Computed values

DFT-PBEsol predicts that LaPd8In2 (P-1, No. 2) (remark: doubtful: it relaxed to a cell whose proportions differ from the given one's by over 8%) has a DOS near EF (about ±0.4 eV) of 0.432 states/eV per atom, a modulus of rigidity (Hill average) of 38.82 GPa, a Young's modulus (Voigt–Reuss–Hill average) of 106.8 GPa, a polycrystalline Poisson's ratio ν (Hill average) of 0.375, a speed of sound (longitudinal, polycrystalline) of 4.195 km s⁻¹ and a transverse acoustic velocity vT in polycrystalline form of 1.877 km s⁻¹.